r2SCAN-L run on VAu4 [I4/mmm, #139], (001)-plane biaxial strain: +1.5% finished: volume per atom = 17.2 Å³/atom
PET-OMat-S (machine-learned potential) run on ordered MgS0.25Te0.75 [Cm, #8] finished: volume per atom = 31.3 Å³/atom
GGA-PBEsol run on Ir4Cd4AlB [C2/m, #12] finished: volume per atom = 16.3 Å³/atom
HSE06 hybrid DFT run on BaSr5SSe3Te2 [Cm, #8], -1.6% [100] uniaxial strain finished: volume per atom = 33.0 Å³/atom
r2SCAN meta-GGA run on BiCuO2 [P63/mmc, #194] finished: volume per atom = 17.3 Å³/atom
HISS run on Ti3Pd5 [P4/mmm, #123] finished: volume per atom = 15.2 Å³/atom
r2SCAN+D3(BJ)-ATM run on ZrIn3 [I4/mmm] finished: volume per atom = 22.1 Å³/atom
PET-MAD-S 1.6 (machine-learned potential) run on ordered ScZrSi1.5Ge0.5As2 [Fmm2, #42] finished: volume per atom = 18.5 Å³/atom